DFT results

crystal; symmetry; system; method; average N–Cu bond length over 4 bonds to the defect N [Å]
Cu2O; Pn-3m, cubic; N replacing O (N_O), charge -1, Td symmetry; RPBE at r2SCAN's lattice; 1.803